Simulation summary

When the Te-Zn pair (TeAs–ZnGa) in CuAu-type InGaAs2 (an ordered alloy) is calculated with DFT-HSE06, the E_bind (positive means attraction) for Fermi energy at the valence band edge is 0.44 eV, the E_bind (positive means attraction) for Fermi energy at mid-gap is 0.44 eV, the E_bind (positive means attraction) for Fermi energy at the conduction band edge is 0.44 eV and the E_bind (positive means attraction) for neutral pair from neutral constituents is 1.06 eV. When the Rh6Sn5B2(11-20) surface (P-62m) (terminated by Sn2B2 over 4 Rh) is calculated with DFT-r2SCAN, the WF is 4.58 eV.